DFT results

compound & symmetry & theory & plasma frequency [eV] & rms Fermi velocity [×10⁵ m/s] & resistivity times mean free path [×10⁻¹⁶ Ω m²] & lowest plasma frequency [eV] & highest plasma frequency [eV] & resistivity times mean free path along best axis [×10⁻¹⁶ Ω m²] \\
\hline
Sc2Ru5B2As & P4/mbm & r²SCAN & 3.74 & 3.65 & 14.6 & 2.65 & 5.29 & 8.29 \\